Calculated properties

MgO (space group Fm-3m), Na on Mg's site next to a vacancy of Mg, charge -1, spin 1, about C2v symmetry, nucleus: Mg with 6 O at 2.02 to 2.17 Å, 2.17 Å from the atom with the most spin, mean of 2 alike by hybrid DFT (HSE06) (remark: the isotropic part lacks core polarization) → isotropic ²⁵Mg hyperfine coupling a 2.37 MHz, axial ²⁵Mg hyperfine coupling b (A∥ = a + 2b) -0.49 MHz
monoclinic HfO2 (space group P21/c), C on O's site next to Mg on Hf's site, charge +1, spin 1/2, on the O site with 3 Hf at a mean 2.08 Å, about C1 symmetry, nucleus: Mg with 6 O at 1.97 to 2.46 Å and 1 C at 2.16 Å, part of the defect, 2.16 Å from the atom with the most spin by r²SCAN on HSE06 geometries (remark: the isotropic part lacks core polarization) → isotropic ²⁵Mg hyperfine coupling a -13.5 MHz, axial ²⁵Mg hyperfine coupling b (A∥ = a + 2b) -1.94 MHz
bixbyite indium(III) oxide (space group Ia-3, #206), complex formed by Mg substituting for In and N substituting for O, charge +2, spin 1, on the In site with 6 O at a mean 2.19 Å, about C1 symmetry, nucleus: Mg with 5 O at 1.99 to 2.16 Å and 1 N at 2.33 Å, part of the defect, 2.33 Å from the atom with the most spin by PBEsol on HSE06 geometries (remark: the isotropic part lacks core polarization) → isotropic ²⁵Mg hyperfine coupling a 1.16 MHz, axial ²⁵Mg hyperfine coupling b (A∥ = a + 2b) -0.17 MHz
sapphire (aluminum oxide), complex formed by Mg substituting for Al and N substituting for O, charge -1, spin 1/2, about C1 symmetry, nucleus: Mg with 5 O at 1.93 to 2.12 Å and 1 N at 2.18 Å, part of the defect, 2.18 Å from the atom with the most spin by PBEsol on HSE06 geometries (remark: the isotropic part lacks core polarization) → isotropic ²⁵Mg hyperfine coupling a -3.25 MHz, axial ²⁵Mg hyperfine coupling b (A∥ = a + 2b) -1.19 MHz
4H-silicon carbide, complex formed by F substituting for C and Mg substituting for Si, 4H polytype, charge 0, spin 1/2, on the hexagonal site of C and the quasi-cubic site of Si, about C1 symmetry, nucleus: Mg with 1 F at 2.06 Å and 3 C at 2.06 to 2.07 Å, part of the defect, 3.26 Å from the atom with the most spin by hybrid DFT (HSE06) (remark: this charge is never the stable one; the isotropic part lacks core polarization) → isotropic ²⁵Mg hyperfine coupling a -1.10 MHz, axial ²⁵Mg hyperfine coupling b (A∥ = a + 2b) -0.59 MHz